Hg2Mn4S5Se (P3m1, #156)
functional: DFT (PBEsol)
computed energy gap: 0.00 eV

MgVF6 (C2/m), -2% biaxial strain in the (100) plane
functional: hybrid DFT (HSE06)
computed energy gap: 2.89 eV

GeBi2Te4 (R-3m, #166), R-3m order with 40% unlike pairs
functional: hybrid DFT (HSE06)
computed energy gap: 1.03 eV
experimental value: GeBi2Te4 (R-3m): band gap 0.18 eV

Pb2Mg3S4Se (R3m)
functional: hybrid DFT (HSE06)
computed energy gap: 1.50 eV

AuAgTa6 (Pm-3, #200)
functional: hybrid DFT (HSE06)
computed energy gap: 0.00 eV

Y3GeC (Pm-3m), on the lattice of Y3SnC
functional: hybrid DFT (HSE06)
computed energy gap: 0.00 eV

PbIr2B2 (I4/mmm, #139), on the lattice of Ir2GaB2
functional: hybrid DFT (HSE06)
computed energy gap: 0.00 eV

C13H11Br2N2Sb (Cm, #8)
functional: DSH
computed energy gap: 4.38 eV

Al4B2N2As3P (P1), at 15 GPa
functional: hybrid DFT (HSE06)
computed energy gap: 0.54 eV

PtCoMnMg (F-43m, #216)
functional: HSE12
computed energy gap: 0.00 eV

BiBa2Br (R-3m, #166)
functional: DD-RSH-CAM
computed energy gap: 1.62 eV

Zn3Cd2MgTe6 (Cm, #8), -1.5% biaxial strain in the (010) plane
functional: GW (G₀W₀@r2SCAN)
computed energy gap: 2.08 eV

PbSnGe3Si (Cm, #8), Cm order with 71% unlike pairs
functional: DFT (r2SCAN)
computed energy gap: 0.00 eV

Mg5HgSe4Te2 (P3m1, #156)
functional: EV93
computed energy gap: 1.05 eV

Fe2LaSi2N (Cmmm, #65)
functional: hybrid DFT (HSE06)
remark: not the ground state
computed energy gap: 0.00 eV

HgAgKS2 (C2/m, #12), +1.5% biaxial strain in the (010) plane
functional: DFT (LDA)
computed energy gap: 0.28 eV